compound	symmetry	theory	result
rhombohedral CsSbO3	R-3	r2SCAN	ε_inf 2.99; frequency of the softest optical mode at the Brillouin-zone center 79 cm-1; maximum phonon frequency ω_max at Γ (with NAC) 657 cm-1
tetragonal SrPbS2	P4/mmm	r2SCAN	ε_inf 8.64; frequency of the softest optical mode at the Brillouin-zone center 13 cm-1; maximum phonon frequency ω_max at Γ (with NAC) 258 cm-1; mean polar phonon frequency 15 cm-1
orthorhombic OsSbAs	Pmn21	r2SCAN	ε_inf 18.58; frequency of the softest optical mode at the Brillouin-zone center 105 cm-1; maximum phonon frequency ω_max at Γ (with NAC) 293 cm-1; Pekar factor 1/ε∞ − 1/ε_0 0.0208
rhombohedral HfNF	R-3m	r2SCAN	ε_inf 5.09
rhombohedral SrHgO2	R-3m	r2SCAN	ε_inf 3.57; frequency of the softest optical mode at the Brillouin-zone center 95 cm-1; maximum phonon frequency ω_max at Γ (with NAC) 707 cm-1; lowest IR-active phonon frequency 95 cm-1; zero-frequency birefringence 0.37
trigonal RbAgBi2O4	P-3m1	r2SCAN	ε_inf 5.48; wavenumber of the softest optical phonon -61 cm-1; maximum phonon frequency ω_max at Γ (with NAC) 588 cm-1
orthorhombic hafnium carbodiimide (Hf(CN2)2)	Pbcn	r2SCAN	ε_inf 4.11; frequency of the softest optical mode at the Brillouin-zone center 60 cm-1; maximum phonon frequency ω_max at Γ (with NAC) 2312 cm-1; mean polar phonon frequency 237 cm-1
monoclinic PoTe2O6	P21/c	r2SCAN	ε_inf 6.27